First-principles data

| formula | space group | case | theory | remark | result |
|---|---|---|---|---|---|
| Ga$_{2}$Te$_{3}$ | Cc | - | r2SCAN | - | V/N 32.2 Å³ per atom |
| Ga2AlPSb2 | I-4m2 | - | WC | - | electronic density of states near the Fermi level (within about 0.2 eV) 0.373 states/eV per atom |
| Au4SbPBi2 | I-4 | - | HSE06 | - | computed E$_{g}$ 0.00 eV |
| Zr$_{2}$Ge | I4/mcm | - | MACE-MPA-0 (machine-learned potential) | - | V/N 20.1 Å³ per atom |
| InSb$_{2}$Te | P-1 | - | HSE06 | - | computed E$_{g}$ 0.00 eV |
| Zr$_{2}$PbGeS$_{6}$Se$_{2}$ | Cm | ε$_{biax}$ = -0.5% in the (100) plane | r²SCAN+D3(BJ) | - | longest Zr bond length in the first coordination shell 2.859 angstrom; strain perpendicular to the (100) plane 0.566 % |
| Zr$_{2}$TiPt | P4/mmm | - | PBEsol+DMFT | - | largest persistent d-electron local moment in the paramagnet 0.272 μB; largest unscreened (instantaneous) d-shell local moment 1.675 μB; quasiparticle mass enhancement factor m*/m$_{b}$ 1.121 |
| Nb$_{6}$RhAu | Pm-3 | - | r2SCAN | - | V/N 17.4 Å³ per atom |
| YMnNiGe$_{2}$ | F222 | - | PBEsol | - | computed E$_{g}$ 0.00 eV |
| MgCdTeS | Pm | shear strain of +3.6% between the [001] and [010] directions | r²SCAN+D3(BJ) | - | computed minimum direct band gap 1.461 eV |
| Al$_{5}$AsSb$_{4}$ | R3m | - | PBEsol | - | heat of formation -0.16 eV atom⁻¹ |
| PbVO2H | P4/mmm | - | r2SCAN | not the ground state | electronic density of states near the Fermi level (within about 0.2 eV) 0.363 states/eV per atom; spin polarisation near the Fermi level 97.71 %; maximum atom-resolved spin moment 1.522 μB |